{"compound": "a-InGaZnO₄, initially bare, after adding HF at 3.4 nm⁻²", "system": "recoil ejection of F from the surface, kick along the outward normal to the F atom, which has 1 F-In bond to the surface and lies 0.90 Å below the highest atom, 1.16 nm² cell at 0 K, one trajectory after a recoil of 6.529 eV", "method": "r²SCAN molecular dynamics", "remark": "the fragment may still share charge with the slab where its flight was stopped; a learned potential made the glass", "normal component of the F kinetic energy after 6.73 fs [eV]": 5.86, "normal component of the F kinetic energy after 14.03 fs [eV]": 4.66, "normal component of the F kinetic energy after 20.78 fs [eV]": 3.73, "normal component of the F kinetic energy after 29.66 fs [eV]": 2.85, "normal component of the F kinetic energy after 40.16 fs [eV]": 2.22, "normal component of the F kinetic energy after 50.66 fs [eV]": 1.86}